(0001) face of wurtzite-structure ZnO after hydroxylation, carrying 5.6 OH bridges per nm², surface O atom (bonded to H and 2 Zn; accepting an H bond from O; 0.2 Å above the adsorbate-free surface's top heavy atom) beside the adsorbed product of the step O-InMe2* + H2O → O-InMe(OH)* + CH4 (earlier: InMe3 binds at O-H and loses Me as CH4), coverage 0.92 per nm²; r²SCAN+rVV10 (remark: the slab has an unscreened polarization field; the product may have lower forms); bond length O-H 0.96 Å; shortest bond length O-Zn 2.06 Å; longest bond length O-Zn 2.08 Å; hydrogen-bond length from H to its acceptor (accepted from O) 2.19 Å
In_2 on clean GaN(101̄0), lowest form found, unreacted with the surface; HSE06+D3(BJ)//r²SCAN+rVV10 (remark: the same calculation in r2SCAN+rVV10 missed its lab check); binding energy per atom against free atoms (positive if bound) 2.37 eV
bixbyite In2O3 in Ia-3, Pd on In's site, S6-symmetric In site, charge +1; HSE06; distance from Pd to O (the 6 nearest O) 2.02 Å; stretching force constant between Pd and O (the 6 nearest O) 7.8 eV/Å²
Si2N2O in Cmc21, vacancy of O, charge -1, spin 1/2, about C1 symmetry, nucleus: Si with 3 N at 1.79 to 1.83 Å and 1 Si at 2.38 Å, 2.38 Å from the atom with the most spin; HSE06; net spin on the atom (in its Voronoi cell) 0.262 electrons; net s spin on the atom (in its PAW sphere) 0.001 electrons; net p spin on the atom (in its PAW sphere) 0.046 electrons; net d spin on the atom (in its PAW sphere) 0.028 electrons
adsorbate-free Si₀.₅Ge₀.₅(100) with p(2×2) dimer buckling, reaction PH2(tBu) → PH2* + tBu* (PH2(tBu) = (tert-butyl)phosphine), 1.22 nm² cell, gas at 10 Pa; transition-state theory on optB88-vdW//r²SCAN+rVV10 (remark: r2SCAN+rVV10 missed its lab check on sticking probabilities; a lower path may exist; one random arrangement of the alloy; with estimated vibrations); log10 of the rate constant of the reaction from the adsorbed state in s⁻¹ (250 °C) -10.9
clean α-Al₂O₃(0001), N atom (bonded to 3 H, and to Al of the surface) of intact adsorbed NH3, coverage 0.73 per nm²; PBEsol ΔSCF on r²SCAN+rVV10 geometries (remark: not checked against measurements); core-level N 1s binding-energy shift (relative to N bonded to 3 H in gaseous NH3) 1.76 eV
pristine Ru(0001), bis(diethylamino)silane adsorbed, 1.57 nm² cell; transition-state theory on rev-vdW-DF2//r²SCAN+rVV10 (remark: this method missed its lab check on desorption); Arrhenius activation energy of molecular desorption (250 °C) 1.26 eV; log10 of the rate constant of molecular desorption in s⁻¹ (150 °C) 4.3; log10 of the rate constant of molecular desorption in s⁻¹ (250 °C) 7.2; log10 of the rate constant of molecular desorption in s⁻¹ (350 °C) 9.1; log10 of the rate constant of molecular desorption in s⁻¹ (450 °C) 10.5
OH-terminated amorphous InGaZnO₄ (6.9 OH nm⁻²), C atom (bonded to 2 O, and to O of the surface) of intact adsorbed CO2, coverage 0.86 per nm²; r²SCAN on r²SCAN+rVV10 geometries (remark: one small patch, and a learned potential made the glass; the surface is metastable, as it has a lower form; at best metastable, as a reacted form is lower; a bond of the surface opens); Bader charge of C (ground state) 2.26 e; Bader charge of C (with the core hole, counting its charge) 0.97 e; adsorbate's gain of Bader electrons with the core hole (which overstates the charge transfer) 0.79